First-principles data

## CoInSn intermetallic (space group P4/nbm, #125), 2 + 2 superlattice
HISS results
calculated band gap: 0.0 eV

## Sc4Fe4Si3Ge (space group Pm)
DFT (PBEsol) results
calculated band gap: 0.0 eV

## tin oxide SnO (space group Pmn2<sub>1</sub>, #31)
HSE06 hybrid DFT results
calculated band gap: 2.1 eV
measured: SnO (P4/nmm): band gap = 0.7 eV (indirect, optical absorption)

## Al<sub>2</sub>K<sub>2</sub>SeS<sub>3</sub> (space group Cm, #8)
HSEsol results
calculated band gap: 2.9 eV

## CuCNSe (space group R3m, #160)
HSE06 hybrid DFT results
calculated band gap: 3.1 eV

## In<sub>2</sub>Ni<sub>2</sub>Co<sub>2</sub>CdMg (space group P-4m2, #115), 1 + 1 superlattice
HSE06 hybrid DFT results
calculated band gap: 0.0 eV

## NiPtO4 (space group P-3m1), 2 + 2 superlattice
HISS+SOC results
calculated band gap: 1.9 eV

## NbTaCo<sub>3</sub>Ag intermetallic (space group R3m, #160)
HSE06 hybrid DFT results
calculated band gap: 0.0 eV

## SnPbMg2Se2Te2 (space group P3m1), 1 + 1 superlattice
DFT-LDA results
calculated band gap: 0.9 eV

## NbS<sub>2</sub>H, isolated sheet, two layers, parallel, S over S
rev-vdW-DF2 results
calculated band gap: 2.0 eV

## YLuNb2O8 (space group C2), 1 + 1 superlattice
DD-RSH-CAM results
calculated band gap: 6.4 eV

## WPtRhCo intermetallic (space group Pma2, #28), 2 + 2 superlattice
HSE06 hybrid DFT results
calculated band gap: 0.0 eV

## VZn<sub>2</sub>Se<sub>2</sub>S<sub>2</sub> (space group C2, #5), 1 + 1 superlattice
optPBE-vdW results
calculated band gap: 0.0 eV

## TlRbLi2TeSe (space group Pm), 4 + 4 superlattice
HSE06 hybrid DFT results
calculated band gap: 2.0 eV

## Mo<sub>6</sub>MgCd intermetallic (space group P-4m2, #115), 2 + 2 superlattice
r2SCAN+D3(BJ)-ATM+SOC results
calculated band gap: 0.0 eV

## Ni<sub>2</sub>Ti<sub>2</sub>SiGe (space group P2<sub>1</sub>/m, #11), 2 + 2 superlattice
HSE06 hybrid DFT results
calculated band gap: 0.0 eV